Simulation summary

formula, case, method, remark, result
a-In-Ga-O (cation ratio In:Ga = 3:1), "In atom (bonded to 6 O at 2.11 to 2.34 Å), defect-free, melt-quenched sample 8", HSE06 on r2SCAN geometries, "such values missed their lab check, which had only other elements; a learned potential made the glass", quadrupole coupling constant C_Q of ¹¹⁵In 197 MHz
amorphous In-Ga oxide (In:Ga = 1:2), "In atom (bonded to 6 O; to 5 O without the defect; 2.55 Å from the defect) at interstitial H (charge +1; as a hydroxyl; nearest metals Ga at 2.3 Å, In at 2.6 Å, In at 2.6 Å, Ga at 2.7 Å and Ga at 2.7 Å)", LAK on r2SCAN geometries, "such values missed their lab check, which had only other elements; a learned potential made the glass; the sign means little, as η is near 1", quadrupole coupling constant C_Q of ¹¹⁵In -235 MHz
a-In-Ga-O (cation ratio In:Ga = 2:1), "In atom (neighbours O at 1.99, 2.03, 2.07 and 2.22 Å; nearest metal Ga at 3.00 Å; 2.51 Å from the defect) at an O vacancy (charge +2; the missing O was bonded to 3 In; nearest metals In at 2.2 Å, In at 2.3 Å, In at 2.5 Å, In at 3.4 Å and In at 3.4 Å)", DFT (r2SCAN), "such values missed their lab check, which had only other elements; a learned potential made the glass", quadrupole coupling constant C_Q of ¹¹⁵In 473 MHz; EFG tensor asymmetry 0.35
a-In-Zn-O (cation ratio In:Zn = 2:1), "In atom (bonded to 6 O; 3.00 Å from the defect) at an O vacancy with one H 3.1 Å away (charge -1; as H on metal; the missing O was bonded to 3 In; the metals nearest to the vacant site are In at 1.5 Å, In at 2.1 Å, In at 2.4 Å, Zn at 2.4 Å and In at 3.6 Å)", HSE06 on r2SCAN geometries, "such values missed their lab check, which had only other elements; a learned potential made the glass; it may ionize in a larger cell; metals trap two of the electrons, and in HSE06 such forms are almost never as stable as charge +1; includes a lasting rearrangement of the glass", quadrupole coupling constant C_Q of ¹¹⁵In -218 MHz
amorphous In-Ga oxide (In:Ga = 1:1), "In atom (bonded to 5 O; 3.94 Å from the defect) at interstitial H (charge -1; as H on metal; nearest metals Ga at 1.6 Å, In at 2.0 Å, Ga at 2.7 Å, In at 2.7 Å and Ga at 3.3 Å)", LAK on r2SCAN geometries, "such values missed their lab check, which had only other elements; a learned potential made the glass; usually not the lowest form at this charge", quadrupole coupling constant C_Q of ¹¹⁵In -238 MHz
a-In-Zn-O (cation ratio In:Zn = 5:1), "In atom (bonded to 7 O; 3.62 Å from the defect) at interstitial H (charge +1; as a hydroxyl; nearest metals In at 2.7 Å, Zn at 2.7 Å, In at 2.8 Å, In at 2.9 Å and In at 3.2 Å)", DFT (r2SCAN), "such values missed their lab check, which had only other elements; a learned potential made the glass; includes a lasting rearrangement of the glass; the sign means little, as η is near 1", quadrupole coupling constant C_Q of ¹¹⁵In 160 MHz; EFG tensor asymmetry 0.93
amorphous 3:1:1 indium-gallium-zinc oxide, "In atom (bonded to 6 O at 2.15 to 2.28 Å), defect-free, melt-quenched sample 6", HSE06 on r2SCAN geometries, "such values missed their lab check, which had only other elements; a learned potential made the glass", quadrupole coupling constant C_Q of ¹¹⁵In -111 MHz
amorphous 1:2:1 indium-gallium-zinc oxide, "In atom (bonded to 5 O; 3.24 Å from the defect) at an O vacancy (charge +2; the missing O was bonded to 1 In and 2 Ga; nearest metals Ga at 2.1 Å, Ga at 2.3 Å, In at 3.2 Å, In at 3.4 Å and Ga at 3.5 Å)", HSE06 on r2SCAN geometries, "such values missed their lab check, which had only other elements; a learned potential made the glass; the structure isn't a minimum in HSE06; includes a lasting rearrangement of the glass", quadrupole coupling constant C_Q of ¹¹⁵In 344 MHz
amorphous 10:1:1 indium-gallium-zinc oxide, "In atom (bonded to 5 O; 2.57 Å from the defect) at an O vacancy (charge +2; the missing O was bonded to 2 In and 1 Zn; nearest metals Zn at 1.7 Å, In at 2.5 Å, In at 2.6 Å, In at 3.4 Å and In at 3.5 Å)", DFT (r2SCAN), "such values missed their lab check, which had only other elements; a learned potential made the glass", quadrupole coupling constant C_Q of ¹¹⁵In 213 MHz; EFG tensor asymmetry 0.62
amorphous 1:4:1 indium-gallium-zinc oxide, "In atom (bonded to 6 O; 2.38 Å from the defect) at an O vacancy (charge +2; the missing O was bonded to 3 In and 1 Ga; nearest metals In at 2.4 Å, In at 2.5 Å, In at 2.5 Å, Ga at 2.5 Å and Ga at 3.2 Å)", DFT (r2SCAN), "such values missed their lab check, which had only other elements; a learned potential made the glass; includes a lasting rearrangement of the glass", quadrupole coupling constant C_Q of ¹¹⁵In -207 MHz; EFG tensor asymmetry 0.55
amorphous 2:1:2 indium-gallium-zinc oxide, "In atom (with a share of the trapped electrons; neighbours O at 2.02, 2.06 and 2.16 Å; nearest metal Zn at 2.70 Å; 1.62 Å from the defect) at an O vacancy (charge 0; the missing O was bonded to 1 In, 1 Ga and 1 Zn; nearest metals Ga at 1.6 Å, In at 1.6 Å, Zn at 2.0 Å, In at 3.3 Å and Zn at 3.4 Å)", DFT (r2SCAN), "such values missed their lab check, which had only other elements; a learned potential made the glass; the sign means little, as η is near 1", quadrupole coupling constant C_Q of ¹¹⁵In 263 MHz; EFG tensor asymmetry 0.93
a-In2O3, "In atom (neighbours O at 2.11, 2.13, 2.15, 2.19, 2.20 and 2.20 Å; nearest metal In at 3.18 Å; 2.55 Å from the defect) at interstitial H (charge +1; as a hydroxyl; nearest metals In at 2.5 Å, In at 2.6 Å, In at 2.6 Å, In at 3.0 Å and In at 3.4 Å)", LAK on r2SCAN geometries, "such values missed their lab check, which had only other elements; a learned potential made the glass", quadrupole coupling constant C_Q of ¹¹⁵In 122 MHz; EFG tensor asymmetry 0.88
amorphous In-Ga oxide (In:Ga = 1:5), "In atom (bonded to 5 O; 3.75 Å from the defect) at an O vacancy (charge +2; the missing O was bonded to 3 Ga; nearest metals Ga at 2.1 Å, Ga at 2.5 Å, Ga at 2.8 Å, Ga at 3.1 Å and Ga at 3.2 Å)", DFT (r2SCAN), "such values missed their lab check, which had only other elements; a learned potential made the glass", quadrupole coupling constant C_Q of ¹¹⁵In -269 MHz; EFG tensor asymmetry 0.54
amorphous 3:2:1 indium-gallium-zinc oxide, "In atom (bonded to 6 O at 2.06 to 2.29 Å), defect-free, melt-quenched sample 7", HSE06 on r2SCAN geometries, "such values missed their lab check, which had only other elements; a learned potential made the glass", quadrupole coupling constant C_Q of ¹¹⁵In -185 MHz
a-In-Zn-O (cation ratio In:Zn = 1:2), "In atom (bonded to 6 O; 2.85 Å from the defect) at interstitial H (charge -1; as a hydroxyl; nearest metals In at 2.5 Å, In at 2.6 Å, In at 2.8 Å, In at 2.9 Å and In at 3.3 Å)", HSE06 on r2SCAN geometries, "such values missed their lab check, which had only other elements; a learned potential made the glass; metals trap two of the electrons, and in HSE06 such forms are almost never as stable as charge +1; includes a lasting rearrangement of the glass", quadrupole coupling constant C_Q of ¹¹⁵In -157 MHz
amorphous 5:1:6 indium-gallium-zinc oxide, "In atom (with a share of the trapped electrons; neighbours O at 2.15, 2.17, 2.24 and 2.49 Å; nearest metal Zn at 2.72 Å; 3.1 Å from the defect) at interstitial H (charge -1; as a hydroxyl; nearest metals Zn at 2.4 Å, Zn at 2.4 Å, In at 2.6 Å, In at 2.7 Å and Ga at 3.1 Å)", HSE06 on r2SCAN geometries, "such values missed their lab check, which had only other elements; a learned potential made the glass; it may ionize in a larger cell; metals trap two of the electrons, and in HSE06 such forms are almost never as stable as charge +1", quadrupole coupling constant C_Q of ¹¹⁵In -333 MHz; EFG tensor asymmetry 0.75